1. CuPt-ordered InGaSb2: r2SCAN+rVV10 mean Bader basin volume V_Bader of In 26.6 Å3, mean Bader basin volume V_Bader of Ga 21.7 Å3, mean Bader basin volume V_Bader of Sb 38.9 Å3
2. Sr2Cu(PO4)2 in C2/m, No. 12: r2SCAN+U mean Bader basin volume V_Bader of Sr 17.1 Å3, mean Bader basin volume V_Bader of Cu 13.3 Å3, mean Bader basin volume V_Bader of P 2.8 Å3, mean Bader basin volume V_Bader of O 15.8 Å3
3. Sr3Ag4Ge4 in Immm, No. 71: r²SCAN mean Bader basin volume V_Bader of Sr 19.8 Å3, mean Bader basin volume V_Bader of Ag 24.5 Å3, mean Bader basin volume V_Bader of Ge 26.2 Å3
4. Y6SbTe5 in C2/m, No. 12: r2SCAN+rVV10 mean Bader basin volume V_Bader of Y 17.2 Å3, mean Bader basin volume V_Bader of Sb 41.4 Å3, mean Bader basin volume V_Bader of Te 40.8 Å3